Crystal  Functional  Remark  Result  experimental value
L12 NbRh3  revPBE  -  energy of formation -0.5 eV per atom  -
tetragonal neodymium orthovanadate  BLYP  without LO-TO splitting  top optical phonon 843 cm⁻¹  highest zone-centre phonon 871 cm⁻¹ (zircon, single crystal, 298 K, A1g, highest Raman-active mode)